Simulation summary

At the transition-state theory on HSE06-D3(BJ)//r²SCAN+rVV10 level, the reaction C-H* + RuO4 → C-(RuO4·H)* on α-cristobalite SiO2(101) with 4.9 OCH3 per nm² (1.63 nm² cell, gas at 10 Pa) (remark: r2SCAN+rVV10 missed its lab check on sticking probabilities; its electronic state is in doubt) shows a log10 of the net turnover frequency in s⁻¹ at 150 °C, neglecting competing reactions of -5.0, a log10 of the net turnover frequency in s⁻¹ at 250 °C, neglecting competing reactions of -4.2, a log10 of the net turnover frequency in s⁻¹ at 350 °C, neglecting competing reactions of -3.5 and a log10 of the net turnover frequency in s⁻¹ at 450 °C, neglecting competing reactions of -3.1.

At the transition-state theory on rev-vdW-DF2//r²SCAN+rVV10 level, the reaction [C6H6N]* + MoCl5 → Cl* + [C6H6N]MoCl4 at a full inhibitor layer of aniline (bound by aniline + OH* → C6H6N* + H2O; 4.6 per nm²) on hydroxylated (-111) surface of monoclinic HfO2 with terminal and bridging OH coverages of 2.3 and 2.3 nm⁻², respectively (1.31 nm² slab cell, gas phase at 10 Pa) (remark: not checked against measurements; a higher saddle may lie on the way; an unconfirmed saddle; with estimated vibrations) shows a log10 of the net turnover frequency in s⁻¹ at 250 °C, neglecting competing reactions of -29.2, a log10 of the net turnover frequency in s⁻¹ at 400 °C, neglecting competing reactions of -22.9 and a log10 of the net turnover frequency in s⁻¹ at 550 °C, neglecting competing reactions of -18.8.

At the transition-state theory on optB88-vdW//r²SCAN+rVV10 level, the reaction C8H18O3P* → C8H18O2P* + O* at a full inhibitor layer of octylphosphonic acid (bound by OctPO3H2 → PC8H18O3* + ½ H2; 5.4 per nm²) on W (110), bare (1.48 nm² periodic slab model) (remark: r2SCAN+rVV10 missed its lab check on layers' densities and losses; an unconfirmed saddle; faster ways of decomposing weren't searched; the product can fall back, so it assumes a further step that takes 1 s; the products may lie far above their lowest places; the saddle covers only part of the step; with estimated vibrations) shows a log10 of the net turnover frequency in s⁻¹ at 150 °C, neglecting competing reactions of 1.2, a log10 of the net turnover frequency in s⁻¹ at 250 °C, neglecting competing reactions of 1.7, a log10 of the net turnover frequency in s⁻¹ at 350 °C, neglecting competing reactions of 1.4 and a log10 of the net turnover frequency in s⁻¹ at 450 °C, neglecting competing reactions of 1.2.

According to transition-state theory on HSE06-D3(BJ)//r²SCAN+rVV10, the reaction N-H* + RuCp2 → N-Ru(C5H5)* + CpH (RuCp2 = bis(cyclopentadienyl)ruthenium) on β-Si3N4(0001) functionalized with Si-H (6.0 nm⁻²) and NH (6.0 nm⁻²) (1.50 nm² slab cell, gas phase at 10 Pa) (remark: r2SCAN+rVV10 missed its lab check on sticking probabilities; other bonds change too; with estimated vibrations) has a log10 of the net turnover frequency in s⁻¹ at 150 °C, neglecting competing reactions of -29.3, a log10 of the net turnover frequency in s⁻¹ at 250 °C, neglecting competing reactions of -23.6, a log10 of the net turnover frequency in s⁻¹ at 350 °C, neglecting competing reactions of -19.8 and a log10 of the net turnover frequency in s⁻¹ at 450 °C, neglecting competing reactions of -17.1.

At the transition-state theory on optB88-vdW//r²SCAN+rVV10 level, the reaction O-H* + Mo(NtBu)2(NMe2)2 → O-Mo(NtBu)2(NMe2)* + HNMe2 (Mo(NtBu)2(NMe2)2 = bis(tert-butylimido)bis(dimethylamido)molybdenum) at a full inhibitor layer of ethanol (bound by EtOH + OH* → C2H5O* + H2O; 5.4 per nm²), less one molecule per cell, on amorphous Al2O3 with 7.2 OH/nm² (1.11 nm² slab cell, gas phase at 10 Pa) (remark: not checked against measurements; crowded by its periodic images; from a constrained structure, not a true saddle; one patch of a glass that a learned potential made; the slab has a lower form; the top may be a constrained point on the way into the layer; with estimated vibrations) shows a log10 of the net turnover frequency in s⁻¹ at 150 °C, neglecting competing reactions of -16.7, a log10 of the net turnover frequency in s⁻¹ at 250 °C, neglecting competing reactions of -14.5 and a log10 of the net turnover frequency in s⁻¹ at 350 °C, neglecting competing reactions of -13.1.

At the transition-state theory on optB88-vdW//r²SCAN+rVV10 level, the reaction Ru(tmm)(CO)3 → C7H5O3Ru* + H* (by C-H scission; Ru(tmm)(CO)3 = tricarbonyl(trimethylenemethane)ruthenium) at a full inhibitor layer of (dimethylamino)dimethyl(octyl)silane (bound by SiMe2(nOct)(NMe2) → SiC12H28N* + ½ H2; 1.9 per nm²), less one molecule per cell, on Ru (0001), bare (1.57 nm² slab cell, gas phase at 10 Pa) (remark: not checked against measurements; assumes that the H is carried off; from a constrained structure, not a true saddle; the reference layer relaxed to a lower form; the top may be a constrained point on the way into the layer; with estimated vibrations) shows a log10 of the net turnover frequency in s⁻¹ at 150 °C, neglecting competing reactions of 2.9, a log10 of the net turnover frequency in s⁻¹ at 250 °C, neglecting competing reactions of 2.1 and a log10 of the net turnover frequency in s⁻¹ at 350 °C, neglecting competing reactions of 1.6.

According to transition-state theory on optB88-vdW//r²SCAN+rVV10, the reaction [C7H6O]* + Mo(CO)6 → [C7H6O]Mo(CO)5* + CO at a full inhibitor layer of benzaldehyde (bound by benzaldehyde → benzaldehyde*; 2.2 per nm²), less one molecule per cell, on clean (100) surface of TiN (1.78 nm² slab cell, gas phase at 10 Pa) (remark: not checked against measurements; its electronic state is in doubt; with estimated vibrations) has a log10 of the net turnover frequency in s⁻¹ at 150 °C, neglecting competing reactions of 4.1, a log10 of the net turnover frequency in s⁻¹ at 250 °C, neglecting competing reactions of 3.5 and a log10 of the net turnover frequency in s⁻¹ at 350 °C, neglecting competing reactions of 2.8.

According to transition-state theory on r²SCAN+rVV10, the reaction MoO2Br* + H2 → (MoO2Br·H2)* (with its H-H bond parted) on native W oxide modelled as amorphous WO3 at an OH density of 4.1 nm⁻², after the reaction O-H* + MoO2Br2 → O-MoO2Br* + HBr (1.46 nm² slab cell, gas phase at 10 Pa) (remark: not checked against measurements; a spin crossing wasn't calculated; one patch of a glass that a learned potential made; the path was followed in a higher electronic state; the product can fall back, so it assumes a further step that takes 1 s; with estimated vibrations) has a log10 of the net turnover frequency in s⁻¹ at 150 °C, neglecting competing reactions of -17.8, a log10 of the net turnover frequency in s⁻¹ at 250 °C, neglecting competing reactions of -14.0, a log10 of the net turnover frequency in s⁻¹ at 350 °C, neglecting competing reactions of -11.3 and a log10 of the net turnover frequency in s⁻¹ at 450 °C, neglecting competing reactions of -9.9.

At the transition-state theory on r²SCAN+rVV10 level, the reaction [C4H10O3P]* + Ru(tmm)(CO)3 → [C4H10O3P]Ru(tmm)(CO)2* + CO (Ru(tmm)(CO)3 = tricarbonyl(trimethylenemethane)ruthenium) at a full inhibitor layer of butylphosphonic acid (bound by BuPO3H2 → PC4H10O3* + ½ H2; 5.4 per nm²) on Cu (111), bare (1.48 nm² slab cell, gas phase at 10 Pa) (remark: not checked against measurements; from a constrained structure, not a true saddle; the final products' energy is unknown; with estimated vibrations) shows a log10 of the net turnover frequency in s⁻¹ at 150 °C, neglecting competing reactions of -65.5, a log10 of the net turnover frequency in s⁻¹ at 250 °C, neglecting competing reactions of -53.2 and a log10 of the net turnover frequency in s⁻¹ at 350 °C, neglecting competing reactions of -44.8.